DFT results

At the r2SCAN+SOC level, Ta6C3N (R3, no. 146) shows a near-Fermi-level density of states (DOS, window half-width ≈ 0.4 eV) of 0.365 states/eV per atom.

According to DFT (PBEsol), La4RhPd (P4/mcc, no. 124) has a bulk modulus of 50 GPa.

According to SevenNet-0 (machine-learned potential), ZrTiMoPd (F-43m, no. 216) has a Voigt–Reuss–Hill shear modulus of 15.51 GPa, an isotropic Young's modulus in the Voigt–Reuss–Hill (VRH) scheme of 45.07 GPa, a C11 of 183.9 GPa, a C12 of 147.8 GPa, a C44 of 14.03 GPa and a Voigt-Reuss-Hill Poisson ratio ν_VRH of 0.453.

According to DFT (PBEsol), the (010) Co2Pt4CuAl surface (Cm, no. 8) (4.1 Å thick layer) has a near-Fermi-level density of states (DOS, window half-width ≈ 0.2 eV) of 1.337 states/eV per atom, a near-EF spin polarization of -58.70 % and a maximum site-projected spin moment of 1.993 μ_B.

At the BLYP level, a Si_N center in Zr2N2Se (P63/mmc, no. 194) (substitution level 1/16) (remark: doubtful) shows a total spin moment per cell of 0.462 μ_B and a maximum site-projected spin moment of 0.092 μ_B.

According to DFT (r2SCAN), the (100) LuInO3 surface (Pnma, no. 62) (11.4 Å thick layer) has a VBM depth below vacuum of 6.04 eV.

According to HSE12s, the (001) surface of Pd4Ag5 (I4/mmm) (6.0 Å film) has a calculated energy band gap of 0.00 eV.

According to DFT (r2SCAN), a Sb_As center (8-fold site) in Nb4Rh5As5 (I-4, no. 82) (substitution level 1/15) has a substitution energy E_sub of 0.17 eV.

At the DFT (PBEsol) level, FeCo4Pd5PtCu (Pm, no. 6) shows a near-Fermi-level density of states (DOS, window half-width ≈ 0.4 eV) of 1.074 states/eV per atom, a near-EF spin polarization of -65.29 %, a maximum site-projected spin moment of 2.977 μ_B and a mixing energy relative to FeCo4Pt6Cu and FeCo4Pd6Cu in the Pmm2 structure of -5.628 meV/atom.

At the DFT (LDA) level, TiBiSe2 (P-6m2, no. 187) shows a near-Fermi-level density of states (DOS, window half-width ≈ 0.4 eV) of 0.651 states/eV per atom, a near-EF spin polarization of 2.17 % and a maximum site-projected spin moment of 0.208 μ_B.

At the PET-OMAD-S (machine-learned potential) level, In3GaAl4N6P2 (Cm) shows a longitudinal sound velocity vl (polycrystalline) of 6.763 km/s, a polycrystalline transverse sound velocity of 3.666 km/s and a Debye temperature ΘD from the average sound velocity of 500.0 K.

At the vdW-DF-cx level, the (11-20) surface of LaSF (P-6m2) (12.3 Å film) (remark: doubtful: it includes the strain energy of another functional's geometry) shows a surface energy σ of 1.04 J/m².

At the hybrid DFT (HSE06) level, S substituting for Cl (3-fold site) in Y2NCl3 (Pbcn) (1 in 12) shows an a-axis lattice constant of 12.87 angstrom, a cell parameter along the b axis of 6.701 angstrom, a cell parameter along the c axis of 6.114 angstrom, a ⟨d⟩ from the doped site to its 3 NNs of 2.830 angstrom and a change in average atomic volume of 0.489 %.

According to DFT (PBEsol), TbAg2Si2 (I4/mmm, no. 139) has a net spin moment of 1.17 μ_B/atom.

At the PET-MAD-S 1.6+D3(BJ) (machine-learned potential) level, a 2D form of ordered W0.4Mo0.6S0.4Se1.6 (Cm, no. 8) (1-layer slab) shows an E_f of -0.68 eV/atom.

At the DFT (r2SCAN) level, a neutral Vac_N center (next to 1 Hf and 5 Zr) in HfZr4MoN6 (Pm, no. 6) (24-atom supercell) shows an average displacement of first-nearest-neighbor atoms away from the defect site of 0.041 angstrom and a greatest distance moved by any host atom of 0.075 angstrom.

At the hybrid DFT (HSE06) level, Au4Cu3 (I4/mmm, no. 139) (remark: doubtful: it includes the strain energy of another functional's geometry) shows an E_f of -0.04 eV/atom.

At the DFT (LDA) level, Hf4InTe8 (R-3m, no. 166) shows a near-Fermi-level density of states (DOS, window half-width ≈ 0.4 eV) of 0.373 states/eV per atom.

According to hybrid DFT (HSE06), a neutral Vac_Si center (site 3 of 4) in Ir3RhSi4 (Pm, no. 6) (32-atom supercell) has a near-Fermi-level density of states (DOS, window half-width ≈ 0.4 eV) of 0.289 states/eV per atom.

According to DFT (PBEsol), Sc6Rh5Ge (Immm, no. 71) (remark: without LO-TO splitting) has a top zone-centre optical mode of 302 1/cm.

According to hybrid DFT (HSE06), the (110) Ag2CuIn4 surface (C2/m, no. 12) (8.1 Å thick layer) has a near-Fermi-level density of states (DOS, window half-width ≈ 0.2 eV) of 0.412 states/eV per atom.

At the DFT (PBEsol) level, a Sn_In center in In2GaAl3Sb6 (P2, no. 3) (substitution level 1/4) shows a calculated energy gap between occupied and unoccupied states of 0.000 eV.

At the DFT (LDA) level, a 2D form of tungsten difluoride dioxide (WO2F2) shows a WF of 9.28 eV.

According to DFT (LDA), a neutral Cd_Pb center (site 2 of 4) in Pb4Cd2SnTe7 (Cm, no. 8) (42-atom host supercell, chemical potentials taken from the elemental phases) (remark: doubtful: it includes the strain energy of another functional's geometry) has a defect formation enthalpy ΔHf of 0.52 eV.

According to r2SCAN+SOC, the (001) Ba4AgGe surface (C2/c, no. 15) (12.3 Å thick layer) has a calculated energy band gap of 0.00 eV.

At the DFT (r2SCAN) level, a neutral Vac_Ge center in copper germanide (Cu3Ge) (P63/mmc, no. 194) (24-atom supercell) shows an average displacement of first-nearest-neighbor atoms away from the defect site of -0.028 angstrom and a greatest distance moved by any host atom of 0.075 angstrom.

At the PBEsol+DMFT level, B2 TiCo (Pm-3m) shows a largest persistent d-electron local moment in the paramagnet of 0.494 μ_B and a maximum equal-time d-shell moment of 1.626 μ_B.

At the DFT (PBEsol) level, the (11-20) LaZnSi surface (P-6m2, no. 187) (10.4 Å thick layer) shows a WF of 3.56 eV.

According to hybrid DFT (HSE06), Mn substituting for Ca in CaWO4 (I41/a) (1 in 8) has a calculated largest eigenvalue gap in the neighborhood of the Fermi level of 5.464 eV, a calculated energy gap between occupied and unoccupied states of 5.464 eV, a total spin moment per cell of 5 μ_B and a maximum site-projected spin moment of 4.610 μ_B.

According to DFT (PBEsol), La2Fe2CSi2 (C2/m, no. 12) has a calculated energy band gap of 0.00 eV.

At the HSE06+D3(BJ) level, Se substituting for O (site 1 of 2) in MoO2 (R3m) (1 in 24) (remark: doubtful: it includes the strain energy of another functional's geometry) shows a substitution energy E_sub of 2.43 eV.

At the WC level, the (001) MgRuO4 surface (P21/c, no. 14) (7.5 Å thick layer) shows a calculated energy band gap of 0.00 eV.